| Formula | Symmetry | System | Theory | Result |
|---|---|---|---|---|
| K3Gd3O5NH | Cm, no. 8 | - | r2SCAN meta-GGA | calculated density 5.54 g/cc; E_compound − E_competing phases 27 meV/atom; cohesive energy 5.18 eV per atom |
| Fe3NiAl4 | P4/mmm | (113) surface | r2SCAN meta-GGA | surface energy per unit area 2.1 J/m^2 |
| RbSiF5(210) | P2_12_12_1, no. 19 | - | r2SCAN+rVV10 | surface energy per unit area 0.3 J/m^2 |
| Ge2SiP4 | I-42m, no. 121 | - | the study of doping limits (r2SCAN, against HSE06's band edges) | p-type pinning level E_pin − E_VBM 0.01 eV; n-type doping limit below the conduction band minimum -1.46 eV |